Calculated properties

Crystal, Symmetry, System, Theory, E_vac − E_F [eV]
Tb2Ni2Zn, Immm, "(011) surface, no spin", r2SCAN meta-GGA, 2.93
SrPdSi, P213, (210) surface, r2SCAN meta-GGA, 3.54
TiAs, P63/mmc, (10-12) surface, r2SCAN+rVV10, 3.65
Hf4C3N (01-18) surface, R-3m, -, r2SCAN meta-GGA, 3.25
Sc5Rh2Al4 (170) surface, Pbam, -, r2SCAN meta-GGA, 3.92
VIr2 (116) surface, I41/amd, -, r2SCAN meta-GGA, 5.19
FeNi8, I4/mmm, (301) surface, r2SCAN meta-GGA, 4.94
Ti5Al2Sn (114) surface, I4/mmm, -, r2SCAN meta-GGA, 4.24
Hf2InN, P63/mmc, (10-10) surface, r2SCAN meta-GGA, 3.70
CaIn (110) surface, Pm-3m, -, r2SCAN+rVV10, 3.21
La4B2N5 (310) surface, C2/m, -, r2SCAN meta-GGA, 1.59
Ta2Mo, I4/mmm, (105) surface, r2SCAN meta-GGA, 4.33